Relaxed structures from a DFT study of a free-standing (111) film of 3 cation layers cut from polar orthorhombic (Pca21) HfO2; polar axis c, with 4 × (O replaced by 2 F) on each face per 45 Å² cell

They can include metastable forms, forms that only their symmetry keeps from distorting, and reference structures, such as a clean host or a free molecule. Many lattices were held, and may come from another functional. Learned potentials proposed many of the starting structures, and made any amorphous part.

A film (16 F, 12 Hf and 16 O atoms), relaxed in r2SCAN+rVV10:
44
Lattice="7.1084 0 0 3.5377 6.319 0 0 0 26.3" pbc="T T F"
F 3.61 4.37 6.998
F 5.797 2.042 7.716
F 6.127 4.985 7.74
F 8.196 3.067 8.013
F 3.57 2.384 8.529
F 0.592 0.311 8.595
O 8.793 5.65 8.631
Hf 3.477 4.616 8.85
Hf 5.198 1.206 9.323
Hf 7.157 4.53 9.297
Hf 1.819 1.71 9.427
O 3.303 0.277 9.852
F 6.886 2.417 9.934
O 5.098 4.371 10.057
O 2.121 3.603 10.165
F 6.389 0.044 10.704
O 4.598 1.989 11.19
O 1.59 1.407 11.381
O 7.256 4.554 11.499
Hf 3.464 0.419 12.069
Hf 5.369 3.698 12.174
Hf 8.791 3.326 12.332
O 3.377 4.412 12.445
Hf 7.193 0.155 12.66
O 6.891 2.245 12.845
O 5.454 5.694 12.823
O 8.599 6.284 13.18
O 2.983 1.959 13.443
O 5.23 3.465 14.274
O 8.212 3.89 14.252
O 7.048 0.331 14.664
Hf 6.877 2.339 14.967
Hf 3.62 2.697 15.231
Hf 8.663 5.751 15.188
F 6.575 5.73 15.449
O 5.009 1.405 15.735
F 1.803 1.943 15.808
F 2.917 4.496 15.955
F 7.069 3.306 16.737
F 4.692 3.612 17.095
F 8.076 5.59 17.274
Hf 6.086 5.011 17.476
F 1.298 0.114 17.6
F 6.383 4.699 19.302

A film (16 F, 12 Hf and 16 O atoms), relaxed in r2SCAN+rVV10:
44
Lattice="7.1084 0 0 3.5377 6.319 0 0 0 26.3" pbc="T T F"
F 3.43 4.432 7.015
F 5.655 1.726 7.561
F 5.824 4.646 7.905
F 8.218 3.163 7.966
F 8.776 5.651 8.538
F 0.639 0.284 8.55
F 3.614 2.478 8.62
Hf 3.58 4.627 8.879
Hf 5.249 1.311 9.376
Hf 1.737 1.796 9.417
Hf 7.079 4.436 9.42
O 3.337 0.262 9.831
O 6.865 2.426 9.856
O 2.09 3.713 10.147
O 5.073 4.414 10.207
F 9.886 6.263 10.615
O 4.553 2.022 11.23
O 1.597 1.431 11.374
O 7.237 4.56 11.564
Hf 3.433 0.422 12.053
Hf 5.355 3.691 12.247
Hf 8.78 3.327 12.357
O 3.353 4.411 12.493
Hf 7.16 0.156 12.643
O 5.422 5.714 12.837
O 6.876 2.233 12.868
O 8.58 6.29 13.169
O 2.968 1.958 13.469
O 5.227 3.468 14.33
O 8.181 3.88 14.267
O 7.036 0.308 14.649
Hf 6.875 2.31 14.992
Hf 8.652 5.738 15.179
Hf 3.611 2.673 15.258
F 6.557 5.748 15.446
O 5.012 1.385 15.747
F 1.783 1.941 15.839
F 2.913 4.485 15.945
F 7.031 3.285 16.758
F 4.657 3.584 17.129
F 8.056 5.558 17.256
Hf 6.049 5.004 17.454
F 1.228 0.081 17.564
F 6.364 4.754 19.285

A film (16 F, 12 Hf and 16 O atoms), relaxed in r2SCAN+rVV10:
44
Lattice="7.1084 0 0 3.5377 6.319 0 0 0 24.9" pbc="T T F"
F 3.382 4.558 6.981
F 5.758 1.51 7.637
F 8.346 3.233 8.135
F 5.69 4.395 8.254
F 8.748 5.601 8.664
F 0.81 0.163 8.759
Hf 3.521 4.484 8.841
O 3.635 2.471 8.893
Hf 5.202 1.318 9.454
Hf 1.796 1.774 9.57
Hf 7.18 4.399 9.654
O 6.837 2.421 9.896
O 3.36 0.17 10.112
O 9.123 3.758 10.372
F 4.939 4.445 10.479
F 9.901 6.261 10.724
O 1.552 1.493 11.539
O 4.681 1.967 11.502
O 7.113 4.393 11.761
Hf 3.489 0.41 12.293
Hf 8.776 3.353 12.545
Hf 5.304 3.628 12.581
Hf 7.125 0.189 12.696
O 3.378 4.361 12.671
O 5.372 5.711 12.865
O 8.669 5.999 13.227
O 6.884 2.264 13.284
O 2.929 1.934 13.581
O 0.133 0.173 14.747
O 5.161 3.67 14.671
O 8.492 3.69 14.799
F 6.789 5.886 15.035
F 4.972 1.36 15.052
Hf 6.868 2.36 15.39
Hf 3.337 2.719 15.463
Hf 8.906 5.662 15.503
F 1.687 1.505 16.058
Hf 5.082 5.503 16.111
O 3.316 4.541 16.303
F 6.336 3.787 16.742
F 6.483 1.031 16.855
F 3.89 2.046 17.146
F 8.034 5.627 17.181
F 5.209 5.918 17.919

A film (16 F, 12 Hf and 16 O atoms), relaxed in r2SCAN+rVV10:
44
Lattice="7.1084 0 0 3.5377 6.319 0 0 0 24.4" pbc="T T F"
F 3.358 4.789 6.978
F 6.007 1.651 7.687
F 8.138 3.213 8.031
F 5.77 4.496 8.119
F 8.619 5.741 8.361
F 1.103 0.365 8.474
O 3.741 2.702 8.765
Hf 3.59 4.81 8.836
Hf 5.204 1.357 9.386
Hf 1.988 1.965 9.368
Hf 7.24 4.635 9.486
O 3.418 0.324 9.95
F 6.798 2.628 9.951
O 9.133 3.937 10.114
F 5.089 4.588 10.324
O 6.527 0.067 10.363
O 1.686 1.683 11.343
O 4.646 2.108 11.344
O 7.218 4.569 11.61
Hf 3.493 0.597 12.243
Hf 7.119 0.273 12.31
Hf 8.813 3.454 12.443
Hf 5.373 3.779 12.353
O 3.4 4.466 12.46
O 5.375 5.857 12.596
O 6.853 2.257 12.955
O 8.74 6.305 13.135
O 2.896 2.01 13.645
O 5.421 3.849 14.344
O 8.147 3.975 14.302
O 0.286 0.234 14.64
F 6.717 6.144 14.851
Hf 6.798 2.461 15.012
Hf 9.008 5.636 15.186
F 3.275 3.994 15.405
O 5.155 1.347 15.542
Hf 3.238 1.872 15.779
Hf 5.028 5.249 15.828
F 8.352 2.323 16.281
F 6.099 3.708 16.645
F 8.103 5.232 16.813
F 2.41 0.351 16.974
F 3.479 5.751 16.957
F 3.739 2.692 17.422

A film (16 F, 12 Hf and 16 O atoms), relaxed in r2SCAN+rVV10:
44
Lattice="7.1084 0 0 3.5377 6.319 0 0 0 24.5" pbc="T T F"
F 3.43 4.752 6.999
F 6.006 1.787 7.754
F 5.858 4.629 7.919
F 8.2 3.281 8.116
F 1.145 0.403 8.362
F 8.637 5.777 8.426
O 3.695 2.682 8.843
Hf 3.751 4.827 8.853
Hf 5.213 1.347 9.427
Hf 1.967 1.901 9.392
Hf 7.112 4.634 9.457
O 3.402 0.325 9.97
F 6.968 2.557 9.987
F 9.179 4.031 10.112
O 5.213 4.444 10.22
O 6.634 0.058 10.348
O 1.855 1.822 11.375
O 4.781 1.982 11.408
O 7.322 4.571 11.645
Hf 5.418 3.79 12.231
Hf 7.063 0.23 12.34
Hf 3.496 0.584 12.291
O 3.412 4.41 12.407
Hf 8.816 3.452 12.643
O 5.351 5.879 12.552
O 6.914 2.236 12.98
O 8.741 6.223 13.216
O 2.89 1.97 13.735
O 5.431 3.849 14.288
O 8.137 3.943 14.465
O 0.261 0.195 14.655
F 6.714 6.104 14.887
Hf 6.741 2.434 15.027
Hf 8.996 5.622 15.321
F 3.287 3.939 15.437
O 5.115 1.326 15.61
Hf 5.009 5.208 15.786
Hf 3.183 1.824 15.861
F 8.28 2.238 16.325
F 6.045 3.674 16.649
F 8.066 5.229 16.934
F 3.438 5.712 16.949
F 2.362 0.278 17.004
F 3.663 2.653 17.501

A film (16 F, 12 Hf and 16 O atoms), relaxed in r2SCAN+rVV10:
44
Lattice="7.1084 0 0 3.5377 6.319 0 0 0 26.5" pbc="T T F"
F 3.342 4.569 6.992
F 5.765 1.734 7.787
F 8.047 3.116 8.237
F 5.567 4.469 8.424
O 3.481 2.486 8.837
O 8.673 5.637 8.796
F 0.569 0.264 8.918
Hf 3.352 4.555 8.864
Hf 4.998 1.275 9.463
Hf 1.755 1.781 9.626
Hf 7.185 4.569 9.64
O 3.166 0.234 10.09
F 6.601 2.514 10.107
O 8.985 3.683 10.435
F 4.599 4.599 10.614
F 6.044 0.155 10.987
O 4.307 2.09 11.488
O 1.399 1.421 11.588
O 7.012 4.554 11.739
Hf 3.287 0.425 12.327
Hf 8.568 3.342 12.605
Hf 5.079 3.672 12.581
Hf 7.038 0.217 12.825
O 3.104 4.469 12.819
O 6.699 2.294 13.123
O 5.269 5.683 13.079
O 4.901 0.079 13.455
O 2.599 1.887 13.754
O 4.83 3.229 14.533
O 7.916 4.006 14.508
O 7.009 0.357 14.846
Hf 6.628 2.407 15.229
Hf 8.829 5.68 15.382
Hf 3.34 2.195 15.592
F 6.611 6.26 15.588
O 5.088 1.32 16.104
F 2.983 4.141 16.089
F 1.307 2.14 16.245
F 6.136 3.796 16.833
F 8.172 5.294 17.317
F 4.264 5.927 17.524
F 3.075 1.32 17.681
Hf 6.147 5.681 17.682
F 6.317 5.275 19.508

A film (16 F, 12 Hf and 16 O atoms), relaxed in r2SCAN+rVV10:
44
Lattice="7.1084 0 0 3.5377 6.319 0 0 0 25.9" pbc="T T F"
F 3.474 4.601 7.007
F 5.876 1.722 7.775
F 8.176 3.126 8.246
F 5.7 4.486 8.41
O 3.605 2.506 8.842
O 8.814 5.618 8.84
F 0.674 0.268 8.923
Hf 3.493 4.557 8.875
Hf 5.125 1.278 9.464
Hf 1.877 1.769 9.612
Hf 7.287 4.587 9.67
O 3.3 0.263 10.049
F 6.73 2.524 10.102
O 9.07 3.642 10.465
F 4.806 4.612 10.622
F 6.128 0.181 11.02
O 4.442 2.107 11.47
O 1.554 1.325 11.589
O 7.125 4.673 11.778
Hf 3.43 0.497 12.353
Hf 8.729 3.292 12.54
Hf 5.237 3.663 12.622
O 3.224 4.546 12.704
Hf 7.084 0.311 12.873
O 6.822 2.365 12.98
O 5.424 5.748 13.39
O 5.021 0.246 13.565
O 2.872 2.053 13.674
F 8.088 4.213 14.31
O 4.96 3.538 14.653
O 7.074 0.064 14.869
Hf 8.737 5.795 15.505
F 1.389 2.178 15.647
Hf 5.081 5.396 15.574
O 3.253 0.134 15.657
Hf 3.575 2.237 15.688
F 3.106 4.347 16.111
O 5.381 1.371 16.361
F 7.899 4.311 16.847
Hf 7.043 2.357 17.033
F 5.536 3.915 17.051
F 0.746 0.327 17.178
F 2.977 2.264 17.528
F 7.102 2.319 18.893

A film (16 F, 12 Hf and 16 O atoms), relaxed in r2SCAN+rVV10:
44
Lattice="7.1084 0 0 3.5377 6.319 0 0 0 25" pbc="T T F"
F 3.466 4.457 7.014
F 5.915 1.658 7.775
F 8.255 3.076 8.228
F 5.765 4.413 8.351
F 0.805 0.176 8.838
O 8.788 5.574 8.783
O 3.645 2.424 8.896
Hf 3.494 4.507 8.882
Hf 5.164 1.196 9.458
Hf 1.897 1.725 9.63
Hf 7.302 4.502 9.639
F 6.815 2.412 10.026
O 3.324 0.173 10.167
O 9.153 3.661 10.441
F 4.863 4.423 10.547
F 6.396 0.009 10.844
O 4.695 1.934 11.518
O 1.529 1.465 11.596
O 7.128 4.374 11.754
Hf 3.508 0.405 12.374
Hf 8.773 3.335 12.588
Hf 5.304 3.616 12.598
O 3.379 4.346 12.747
Hf 7.156 0.171 12.773
O 5.401 5.684 12.925
O 6.888 2.265 13.33
O 8.675 5.983 13.293
O 2.94 1.922 13.628
O 5.17 3.658 14.713
O 0.142 0.177 14.818
O 8.501 3.68 14.858
F 4.977 1.35 15.107
F 6.796 5.878 15.09
Hf 6.867 2.369 15.443
Hf 3.352 2.723 15.512
Hf 8.913 5.653 15.557
F 1.71 1.496 16.108
Hf 5.093 5.51 16.177
O 3.327 4.542 16.358
F 6.34 3.801 16.796
F 6.495 1.06 16.919
F 3.909 2.063 17.198
F 8.04 5.639 17.234
F 5.208 5.924 17.986
